First-principles data

Pt7PdGeSi7 (space group #6), neutral vacancy on the Si sublattice (V_Si) (site 4 of 5), 32-atom cell | GGA-PBEsol | DOS near EF (about ±0.4 eV): 0.239 states/eV per atom
TiCr2Mo3N6 (titanium chromium molybdenum nitride) (space group #162) | revTPSS | DOS near EF (about ±0.4 eV): 0.446 states/eV per atom | spin polarisation of the electronic states near the Fermi level: 21.39 % | highest spin moment of any atom: 1.456 μB
Ge2Si3C3Sn2 (space group P3m1) | PW91 | DOS near EF (about ±0.4 eV): 0.090 states/eV per atom
FeCoSi4 (space group R-3m), Ga substituting for Fe, 1 in 4 | r²SCAN | DOS near EF (about ±0.4 eV): 0.384 states/eV per atom
Fe4STe3 (space group Fmm2) | GGA-PBEsol | DOS near EF (about ±0.4 eV): 0.853 states/eV per atom | spin polarisation of the electronic states near the Fermi level: -7.87 % | highest spin moment of any atom: 1.689 μB
NbS2 (niobium sulfide) (space group #194), neutral interstitial H atom (H_i), 24-atom cell | rev-vdW-DF2 (remark: doubtful) | DOS near EF (about ±0.4 eV): 0.565 states/eV per atom
GaAlPSb (space group #160) | r²SCAN | DOS near EF (about ±0.4 eV): 0.025 states/eV per atom
TaSiC2 (space group #156), As replacing C (As_C) (next to 3 Si and 1 Ta), 25% As | MS2 | DOS near EF (about ±0.4 eV): 0.303 states/eV per atom
ordered Ni3Ge0.5Si0.5 (space group #123), neutral vacancy on the Si sublattice (V_Si), 32-atom cell | GGA-PBE (remark: doubtful) | DOS near EF (about ±0.4 eV): 0.782 states/eV per atom | spin polarisation of the electronic states near the Fermi level: -21.31 %
Ti5NbN6 (titanium niobium nitride) (space group #164), C replacing N (C_N) (site 2 of 3), 16.7% C | TPSS | DOS near EF (about ±0.4 eV): 0.387 states/eV per atom
TiMoC (space group P3m1), N substituting for C, 1 in 9 | SCAN | DOS near EF (about ±0.4 eV): 0.481 states/eV per atom
cubic ZrC | LDA | DOS near EF (about ±0.4 eV): 0.161 states/eV per atom